compound & space group & system & theory & remark & result \\
\hline
α-aluminum(III) oxide & #167 & silicon atom occupying an aluminum lattice site complexed with interstitial oxygen, in its lowest form at each charge & HSE06 & not checked against measurements & lowest principal value of the force dipole tensor at defect charge q = -1, Fermi level at the top of the valence band (positive when it dilates the crystal) 0.0 eV; intermediate principal component of the defect elastic dipole in charge state -1, Fermi energy at the valence-band maximum, positive for a defect that expands the host 16.0 eV; highest elastic dipole principal value for the defect with charge -1, Fermi level at the top of the valence band (expansion positive) 20.5 eV \\
HF$_2$⁻-induced Si–Si cleavage of SiH$_2$(OH)-Si(SiH$_3$)$_3$ in water (cluster model for Si) & - & 3 further explicit waters, etchant at 1 mol/L, associative path & PBE0-D3(BJ)/SMD//B3LYP-D4 & this method missed its lab check & ΔG of the reactant complex vs. separated reactants (25 °C) 16.5 kJ/mol; Gibbs free energy of the first transition state (Si-F bond formation and 2 H transfers) relative to the separated reactants at 25 °C 50.7 kJ/mol; Gibbs free energy of the first intermediate (adduct) relative to the separated reactants at 25 °C 33.4 kJ/mol; free energy of the second transition state (Si–Si bond breaking) with respect to the isolated reactants at 25 °C 36.1 kJ/mol; relative free energy of the bond-cleaved second intermediate bearing a new group on its center (25 °C, sum of isolated reactants set to zero) 18.2 kJ/mol; ΔG(separated reactants → H-transfer TS3) at 25 °C 31.2 kJ/mol \\
the reaction CH2CCC* + O* → CHCCC* + OH* on Ru(0001) & - & - & RPBE//rev-vdW-DF2 & - & E$_{TS}$ − E$_{IS}$, with the reactants adsorbed separately as the initial state 1.83 eV \\
ZrO2 & Pca21 & interstitial H & r²SCAN with HSE06 band edges & a lower state may be missing; the host's gap may be too narrow & E(1-/1+) - E$_{VBM}$ 3.87 eV; E$_{CBM}$ - E(1-/1+) 1.63 eV \\
Zr5Sn3S & P63/mcm & r2SCAN structure & PBEsol + Boltzmann transport with a constant mean free path & not checked against measurements & orbital contribution to the transverse MR ratio (3-axis avg., B·λ = 100 T·nm) 2.6 %; orbital contribution to the transverse MR ratio (3-axis avg., B·λ = 1000 T·nm) 55 %; orbital contribution to the longitudinal magnetoresistance at Bλ = 100 T nm, averaged over x, y and z 1.4 %; orbital contribution to the longitudinal magnetoresistance at Bλ = 1000 T nm, averaged over x, y and z 25 % \\
reaction Al(CH3)* → Al* + CH3* on Al-terminated RuAl(100) & - & - & optB88-vdW//rev-vdW-DF2 & this method puts whole depositions too far uphill & reaction energy relative to isolated adsorbed species, without coadsorbate interactions -0.28 eV \\
Cu2O(100) with 5.6 bridging OH per nm² (a model of copper's native oxide) & - & MoCl5 adsorbed on a full inhibitor layer of ethanol (bound by EtOH + OH* → C2H5O* + H2O; 5.6 per nm²), 1.43 nm² cell & transition-state theory on HSE06-D3(BJ)//r²SCAN+rVV10 & not checked against measurements; its electronic state is in doubt; the adsorbed precursor is ionized, so this holds only at about one per cell; with estimated vibrations & k$_B$ T² d ln k$_{des}$/dT for molecular desorption at 400 °C 0.66 eV; log10 of the rate constant for non-dissociative desorption in s⁻¹ at 250 °C 10.2; log10 of the rate constant for non-dissociative desorption in s⁻¹ at 400 °C 11.6; log10 of the rate constant for non-dissociative desorption in s⁻¹ at 550 °C 12.5 \\
aminated monoclinic HfO2(001), with 3.8 bridging NH2 and 3.8 bridging OH per nm² & - & recoil ejection of NH2 from the surface, kick along the outward normal to the group NH2 as a whole, which has 2 N-Hf bonds to the surface and whose N lies 0.82 Å below the highest atom, 1.06 nm² cell at 0 K, one trajectory after a recoil of 5.858 eV & r²SCAN molecular dynamics & - & force on NH$_2$ at 6.54 fs (positive back toward the surface) 3.08 eV/Å; force on NH$_2$ at 13.57 fs (positive back toward the surface) 3.02 eV/Å; force on NH$_2$ at 22.39 fs (positive back toward the surface) 2.25 eV/Å; force on NH$_2$ at 34.17 fs (positive back toward the surface) 1.41 eV/Å; force on NH$_2$ at 50.67 fs (positive back toward the surface) 0.50 eV/Å; force on NH$_2$ at 70.17 fs (positive back toward the surface) 0.21 eV/Å \\
α-cristobalite SiO2(101) with 4.9 single silanols per nm² & - & etch step (*CH2)SiF2(CH3) + HF(g) → *CH3 + SiF3(CH3)(g) (HF breaking the last Si-C back bond), 1.63 nm² cell & r²SCAN+rVV10 & - & transition-state Hirshfeld charge of the reacting silicon atom 0.52 e; transition-state Hirshfeld charge of the reacting fluorine atom -0.16 e; transition-state Hirshfeld charge of the reacting hydrogen atom 0.10 e; position of the slab's highest occupied electronic level after the step and loss of any gaseous product (vacuum level set to zero) -7.99 eV; lowest unoccupied orbital energy ε$_{LUMO}$ of the slab relative to E$_{vac}$ (post-step, any volatile product removed) -1.36 eV \\
substitutional O at the N site in an amorphous ZrO$_2$ stack between TiN(001) electrodes & - & 4.2 Å inside the electrode from interface 1, at a site bonded to 6 Ti, 8.6×10¹³ per cm² & HSE06 & one site in one model; the oxide holds a little charge at the Fermi level; only its sign was checked against measurements & ΔΦ$_B$,n (> 0 when the effective work function increases) -0.04 eV \\
pristine TiN(100) & - & reaction HfCl4 → HfCl3* + Cl* at a full inhibitor layer of aniline (bound by aniline → C6H6N* + ½ H2; 4.5 per nm²), less one molecule per cell,, 1.78 nm² cell & optB88-vdW//r²SCAN+rVV10 & not checked against measurements; from a constrained structure, not a true saddle; the top may be a constrained point on the way into the layer & E$_{TS}$ relative to the separated reactants -0.29 eV; increase in TS energy caused by the inhibitor, relative to the uninhibited surface, each at its best site 1.55 eV \\
Al substituting for Ti at the 180° domain wall on (100) in tetragonal PbTiO$_3$ & - & with a and b clamped to SrTiO3, charge -1, defect at (0.5, 0.5, 0.5) of the non-polar parent's cell, one defect per 65 Å² of wall & HSE06 on r²SCAN+rVV10 geometries & not checked against measurements; uncorrected for its images' field, which can attract the wall & E$_b$ to the domain wall (positive if attractive) 0.137 eV; abs(E$_{domain}$ 1 − E$_{domain}$ 2) of the defect 0.002 eV \\